At the hybrid DFT (HSE06) level, Rb$_2$CaCd$_2$S$_4$ (C2/m) shows a calculated least direct gap of 2.83 eV and a calculated band gap with spin-orbit coupling of 2.82 eV.
At the DFT (r2SCAN) level, Hg$_2$CdF$_6$ (P4$_2$/mnm) shows a volume of 16 Å³ per atom.
At the DFT (r2SCAN) level, La$_8$Y$_2$In (C2/m) shows a net moment of 0.0 μB per atom.
At the DFT (r2SCAN) level, CaFe2O4-type SrSc$_2$O$_4$ shows an electron mass (along b) of 0.54 m_e, an electron mass (along c) of 1.1 m_e and an electron mass (along a) of 1.7 m_e.
According to r2SCAN+rVV10 shifted to the HSE06 gap, C$_{10}$H$_{22}$I$_2$N$_{10}$NiS$_2$ (P$\bar{1}$) has an onset of direct absorption at 1 per μm of 5.07 eV, a calculated onset above band gap of 0.12 eV, an onset of direct absorption at 10 per μm of 5.75 eV, a direct absorption at 589 nm of 0.00 per μm and an efficiency of an ideal solar cell 0.5 μm thick by direct absorption of 0.0 %.
At the hybrid DFT (HSE06) level, Ba(SCN)$_2$ (C2/c) shows a calculated band gap of 5.1 eV.
According to hybrid DFT (HSE06), Cs$_3$PrNd$_2$Te$_6$ (C2/m) (remark: 4f levels left out) has a calculated least direct gap of 2.41 eV, a calculated band gap with spin-orbit coupling of 1.60 eV and a calculated least direct gap with spin-orbit coupling of 2.29 eV.
According to DFT (r2SCAN), ScMnCu$_4$In$_2$ (P4/mmm) has an energy of formation of -0.2 eV per atom.